Calculated properties

With DFT (r2SCAN), we obtain for rhombohedral Ag<sub>6</sub>ZnGa<sub>8</sub> in R-3 a DOS at E<sub>F</sub> of 0.26 per eV per atom. With DFT (r2SCAN), we obtain for Rh2O3 in Pbcn a hole effective mass along the a axis of 3.0 mₑ, a b-axis hole mass m<sub>h</sub>,b of 3.0 mₑ and a hole effective mass along [001] of 3.5 mₑ. With r2SCAN+rVV10, we obtain for monoclinic Sc<sub>2</sub>HfTe<sub>4</sub> in C2/m a CIE L* of 63, a redness (a*) of -1, a CIELAB b* of -4 and a metric chroma C*<sub>ab</sub> of 4. With DFT (r2SCAN), we obtain for tetragonal MnNi<sub>5</sub>Si in P4/mmm a magnetic moment of 0.7 μ_B/atom.